{"compound": "freestanding (100)-oriented tetragonal Hf0.5Zr0.5O2 (P42/nmc) thin film with a thickness of 8 cation layers", "system": "orientation referred to a 3.6 Å × 3.6 Å × 5.2 Å cell, cation planes alternately Hf and Zr, peroxide formed by adding 1 O per 37 Å² to each face", "method": "HSE06 on r²SCAN+rVV10 geometries", "remark": "not checked against measurements; it may have no barrier to the lower form; only metastable", "surface energy σ (mean of both faces, relative to the crystal and free O2 at 0 K) [J/m²]": 1.64, "energy with respect to the bulk monoclinic (P21/c) phase and isolated O2 at 0 K [meV per cation]": 597.4, "magnitude of the vacuum potential step across the slab [eV]": 0.03}